Q: What does r2SCAN (on a learned potential's structures, which DFT didn't relax again where its forces were small, with any size correction from that potential's own relaxations) give for Li₅SbO₅ [C2/m, monoclinic] (remark: here with no correction for the supercell's size)?
A: The migration energy for vacancy-mediated O diffusion along the most favorable pathway is 0.66 eV.

Task: estimate the r2SCAN+U+rVV10 (on a learned potential's structures, which DFT didn't relax again where its forces were small, with any size correction from that potential's own relaxations) result for Cs₂NiO₂ [I4/mmm, tetragonal].
Answer: migration energy for vacancy-mediated O diffusion along the most favorable pathway 0.61 eV

Task: estimate the r2SCAN+U (on a learned potential's structures, which DFT didn't relax again where its forces were small, with any size correction from that potential's own relaxations) result for CaCu₃Sn₄O₁₂ [Im3̄, cubic].
Answer: migration energy for vacancy-mediated O diffusion along the most favorable pathway 0.82 eV

Q: What does r2SCAN+U (on a learned potential's structures, which DFT didn't relax again where its forces were small, with any size correction from that potential's own relaxations) give for spinel ZnIn₂O₄?
A: The migration energy for vacancy-mediated O diffusion along the most favorable pathway is 1.48 eV.

Task: estimate the r2SCAN (on a learned potential's structures, which DFT didn't relax again where its forces were small, with any size correction from that potential's own relaxations) result for GdGaO₃ [Pnma, orthorhombic] (remark: here with no correction for the supercell's size).
Answer: migration energy for vacancy-mediated O diffusion along the most favorable pathway 0.52 eV

Task: estimate the r2SCAN+U (on a learned potential's structures, which DFT didn't relax again where its forces were small, with any size correction from that potential's own relaxations) result for orthorhombic LaFeO3 [Pnma] (ion: O, by: vacancy, directions: 1).
Answer: migration energy for vacancy-mediated O diffusion along the most favorable pathway 0.57 eV

Task: estimate the r2SCAN (on a learned potential's structures, which DFT didn't relax again where its forces were small, with any size correction from that potential's own relaxations) result for Sr3Fe2O5 [Immm].
Answer: migration energy for vacancy-mediated O diffusion along the most favorable pathway 0.59 eV

Task: estimate the r2SCAN (on a learned potential's structures, which DFT didn't relax again where its forces were small, with any size correction from that potential's own relaxations) result for In₂TiO₅ [Pnma, orthorhombic] (ion: O, by: vacancy, directions: 1).
Answer: migration energy for vacancy-mediated O diffusion along the most favorable pathway 0.76 eV